Q: What does PBEsol give for a (110) film of Co1 Mo4 Ta5 (about 9 Å thick, with Ni for the outermost Co)?
A: The nearest-neighbor distance averaged over all atoms is 2.653 Å, the separation of the outermost nuclei along the surface normal is 6.760 Å and the separation between a replacement atom and the closest atom in the rest of the thin film is 2.521 Å.

Q: What does PBEsol give for Ca2 Ga4 Ir3 Zn1 [P4̄m2]?
A: The DOS within ~0.4 eV of EF is 0.457 states/eV per atom.

Q: What does HSE12s give for an In substitutional on Tl in Cl6 Hg1 Pd1 Tl2 [C2/m] (1 in 6)?
A: The calculated widest gap in the density of states around EF is 2.458 eV and the calculated energy separation between the highest filled and lowest empty states is 2.458 eV.

Q: What does HSEsol give for Au1 In1 Ni1 Sn1 [C2/m]?
A: The DOS within ~0.2 eV of EF is 0.376 states/eV per atom.

Q: What does PBEsol+D3(BJ) give for a neutral S vacancy (site 3 of 3) in Zn6S5Se [C2] (36-atom cell, from the pure elements) (remark: doubtful: it includes the strain energy of another functional's geometry)?
A: The formation enthalpy is 4.23 eV.

Task: estimate the HSE06 result for an ordered Sb₂Se₀.₅Te₂.₅(010) slab [Imm2] (12.3 Å film).
Answer: calculated band gap 0.21 eV

Task: estimate the LDA result for a neutral Cu-site vacancy in Cu1 Ge2 P3 [Imm2] (30-atom cell).
Answer: DOS within ~0.4 eV of EF 0.129 states/eV per atom

Q: What does TM give for SRO [C222₁]?
A: The DOS within ~0.4 eV of EF is 0.595 states/eV per atom.